Task: estimate the PET-OMat-S (machine-learned potential) result for CsAcTe2 in R-3m.
Answer: incompressibility 22 GPa

Task: estimate the HISS result for a (010)-oriented Mo4W3Ta surface in No. 71 (6.7 Å film).
Answer: average DOS within approximately ±0.2 eV of the Fermi level 0.645 states/eV per atom

Q: What does N12-SX give for the (11-20) surface of KCdSbCl6 in P312 (10.3 Å film)?
A: The calculated direct band gap is 4.262 eV.

Q: What does HSE06 give for a (10-11)-oriented strontium titanium trioxide surface in No. 148 (13.3 Å film)?
A: The electron affinity is 0.89 eV.
Measurements on SrTiO3 (perovskite, Pm-3m) find an electron affinity of 4.1 eV.

Q: What does r2SCAN give for Co replacing Ti in 1T-titanium(IV) selenide (1 in 9) (remark: doubtful: it includes the strain energy of another functional's geometry)?
A: The substitution energy E_sub is 3.49 eV.

Task: estimate the PET-OMAD-S (machine-learned potential) result for WMo2Al in P42/mmc.
Answer: incompressibility 235 GPa

Task: estimate the r2SCAN result for Sb replacing In in Cu3Au-type InNi3 (1 in 8) (remark: doubtful: the average over energy may be far from the value at the Fermi level itself, and can even change the other way).
Answer: spin polarization near the Fermi level -46.89 %

Task: estimate the EAM (force field) result for Ni5Pt6Co in No. 65.
Answer: incompressibility 217 GPa

Q: What does LAK give for chromium disilicide in No. 70 (remark: doubtful: the gap is so narrow that the bands may be inverted)?
A: The directional harmonic mean hole mass ⟨1/mh*⟩⁻¹ is 1.161 m0.
In experiments on CrSi2 (C40, P6222), the hole mass is 3.2 m_e (density-of-states).

Task: estimate the TM result for a (010)-oriented Cd4MgSeTe4 surface in No. 8 (9.1 Å film) (remark: doubtful: it includes the strain energy of another functional's geometry).
Answer: surface energy σ 0.31 J/m2

Q: What does r2SCAN give for a (11-20)-oriented AlAgY surface in No. 187 (6.9 Å film) (remark: doubtful: the cells may differ in a second way, such as a distortion that only some of them made, so their differences needn't come from the stated change)?
A: The average DOS within approximately ±0.2 eV of the Fermi level is 0.740 states/eV per atom.

Task: estimate the MACE-MPA-0 (machine-learned potential) result for a neutral C-on-S antisite in ZnV4C2S in No. 187 (32-atom cell, from the pure elements).
Answer: ΔEf 1.54 eV

Task: estimate the SevenNet-l3i5 (machine-learned potential) result for Pt replacing Ir in Zn5Ag2Ir in No. 12 (1 in 4).
Answer: substitution energy E_sub -0.50 eV

Task: estimate the TM result for a (001)-oriented Pd4PtTa2 surface in No. 12 (12.6 Å film).
Answer: workfunction 4.70 eV

Task: estimate the PBEsol result for NiAs-type palladium monotelluride.
Answer: average DOS within approximately ±0.2 eV of the Fermi level 0.474 states/eV per atom and average band velocity magnitude at EF 6.016 10⁵ m/s

Q: What does PBEsol give for RuCo3Ni3 in I4mm?
A: The net magnetization is 0.89 μ_B/atom.

Task: estimate the PET-OMat-S+D3(BJ) (machine-learned potential) result for PbIn2HgICl3 in No. 8.
Answer: incompressibility 18 GPa

Task: estimate the PBEsol result for NbYSe4 in No. 15.
Answer: E_f -1.11 eV atom⁻¹

Q: What does HSE06 give for BaCs2I4 in No. 12?
A: The calculated VBM–CBM gap is 4.46 eV.

Q: What does HSE06 give for the (110) surface of Hf3Zr2CN4 in I4mm (4.5 Å film)?
A: The calculated VBM–CBM gap is 0.00 eV.

Q: What does r2SCAN give for In2Ba3P4 in No. 12?
A: The electron band mass is 0.34 m0.

Q: What does HSE03 give for Cr replacing Mo in Al4CuMo in No. 123 (1 in 4)?
A: The average DOS within approximately ±0.4 eV of the Fermi level is 0.406 states/eV per atom, the spin polarization near the Fermi level is 5.18 % and the largest single-site spin moment (m_max) is 3.866 μ_B.

Task: estimate the HSE06 result for a (100)-oriented HgCaSrP2 surface in No. 36 (8.5 Å film).
Answer: electron affinity 2.94 eV

Task: estimate the HSE12 result for Ni substituting for Cu (site 3 of 4) in Cu8GaAl2 in P-1 (1 in 24).
Answer: average DOS within approximately ±0.4 eV of the Fermi level 0.202 states/eV per atom

Task: estimate the HLE16 result for CdHg5Te6 in P1.
Answer: calculated HOMO-LUMO gap 0.000 eV

Q: What does LDA give for a neutral Ge-on-Al antisite (site 3 of 3) in Al5Ge in No. 65 (36-atom cell, Al-rich) (remark: doubtful: it includes the strain energy of another functional's geometry)?
A: The ΔEf is -0.03 eV.

Task: estimate the r2SCAN result for a (100)-oriented Ag2SiSe3 surface in No. 36 (12.0 Å film).
Answer: electron affinity 4.08 eV

Q: What does PBEsol give for CrAl7 in Fm-3m?
A: The unit-cell edge length a is 7.896 Å.

Q: What does HISS give for a sheet of Ta3WSe8 in Cm (1 layer)?
A: The average DOS within approximately ±0.2 eV of the Fermi level is 0.310 states/eV per atom.

Task: estimate the BEEF-vdW result for the (110) surface of AgCu7 in P4/mmm (9.2 Å film).
Answer: average DOS within approximately ±0.2 eV of the Fermi level 0.290 states/eV per atom

Task: estimate the TASK result for a (11-20)-oriented MnLaSbO6 surface in No. 149 (10.2 Å film).
Answer: net magnetization 0.33 μ_B/atom

Q: What does optB88-vdW give for Cu substituting for Ir in Ti6IrPd in Pm-3 (1 in 4) (remark: doubtful: it includes the strain energy of another functional's geometry)?
A: The substitution energy E_sub is 2.03 eV.